DFT results

According to BEEF-vdW, on RPBE's structures, the (0001) Ni$_{2}$ZnGe$_{3}$ surface (R-3m) has a CO adsorption energy (BEEF-vdW) of -0.30 eV.
According to BEEF-vdW, on RPBE's structures, the (010) MnP-type PtSi surface (slab: large) has a CO adsorption energy (BEEF-vdW) of -0.72 eV.
According to BEEF-vdW, on RPBE's structures, the (131) surface of Ti6ON5 (C2/m) has a CO adsorption energy (BEEF-vdW) of -0.83 eV.
At the BEEF-vdW, on RPBE's structures level, the (001) Hf$_{3}$Os$_{2}$Ag$_{2}$ surface (I4/mmm) (slab: large) (remark: relaxed again to a c axis 13% longer than its try's) shows a CO adsorption energy (BEEF-vdW) of -0.12 eV.
According to BEEF-vdW, on RPBE's structures, the (010) surface of Hf3BN2 (Immm) has a CO adsorption energy (BEEF-vdW) of -1.42 eV.
According to BEEF-vdW, on RPBE's structures, the (001) Mo$_{16}$Ga$_{5}$Al$_{7}$B$_{16}$ surface (Cmm2) has a CO adsorption energy (BEEF-vdW) of -0.35 eV.
According to BEEF-vdW, on RPBE's structures, the (-211) Nb$_{8}$O$_{9}$N$_{7}$ surface (P1) has a CO adsorption energy (BEEF-vdW) of -0.59 eV.